| Formula | Symmetry | Case | Method | Remark | Result |
|---|---|---|---|---|---|
| PtCs₂F₆(112̄0) | P3̄m1 | 9.3 Å slab | PET-MAD-S 1.6 (machine-learned potential) | - | surface energy σ 0.39 J/m^2 |
| ZnSiPAs | I212121 | Bi substituting for P, 1 in 8 | DFT-HSE06 | doubtful: it includes the strain energy of another functional's geometry | energy of substitution 1.69 eV |
| Sc3SiSe2 | Immm | - | r2SCAN+D3(BJ)-ATM | - | ΔHf -1.59 eV per atom |
| Be6NiZn | R-3m | (11-20) surface, 7.3 Å film | DFT-PBEsol | - | surface energy σ 1.85 J/m^2 |
| Pt₅Rh₃Ag | Fmm2 | - | DFT-r2SCAN | - | DOS near EF (about ±0.4 eV) 1.529 states/eV per atom; Hill-averaged shear modulus GH 84.52 GPa; modulus of elasticity (Hill average) 227.6 GPa; E_mix (ref. Rh₄Pt₅ and Ag₄Pt₅, both I4/mmm) 60.74 meV per atom; Poisson's ratio from the Hill-averaged bulk and shear moduli 0.346; longitudinal sound speed in the polycrystalline material 4.575 km s⁻¹ |
| Ni₅Pd₂PtGe₈ | Pm | lithium replacing palladium (Li_{Pd}) (next to 6 Ge, 2 Ni and 2 Pt), 1/4 substitution | DFT-r2SCAN | - | energy of substitution 0.51 eV |
| CuY₂Te(110) | Cmcm | 7.9 Å slab | r2SCAN+SOC | - | DOS near EF (about ±0.2 eV) 0.974 states/eV per atom |
| MoW₂Ta₃(010) | Cmmm | 20.3 Å slab | PET-OMAD-S (machine-learned potential) | - | surface energy σ 3.00 J/m^2 |
| tI32-BaGe₃ | - | strontium replacing barium (Sr_{Ba}) (12-fold site), 1/8 substitution | vdW-DF2 | - | DOS near EF (about ±0.4 eV) 0.436 states/eV per atom |
| MoRu6 | - | (001) film, about 12 Å thick ({210} on the underlying cubic axes), with Ni for the outermost Ru | HISS | - | DOS near EF (about ±0.2 eV) 0.657 states/eV per atom |
| Pb₂NaRbAs₂ | P3m1 | - | AM05 | - | mh* (harmonic average over directions) 0.355 mₑ |
| Mg4HfAg5 | P4/mmm | - | mBEEF | doubtful: it includes the strain energy of another functional's geometry | ΔHf -0.26 eV per atom |
| Zn₃Hf₅(110) | P4/mmm | 11.3 Å slab | N12 | doubtful: it includes the strain energy of another functional's geometry | surface energy σ 2.05 J/m^2 |
| PdRuSi₄ | R3̄m | neutral nitrogen interstitial defect (Nᵢ), 24-atom host supercell | DFT-PBEsol | - | DOS near EF (about ±0.4 eV) 0.299 states/eV per atom |
| BaNi2Si | Pmmn | - | TM | - | computed electronic band gap 0.00 eV |
| MgV2O4 | I41/amd | Nb substituting for Mg, 1 in 4 | r2SCAN+D3(BJ) | not the ground state; doubtful: the cell's symmetry or starting geometry may have kept it from a lower structure | DOS near EF (about ±0.4 eV) 0.443 states/eV per atom |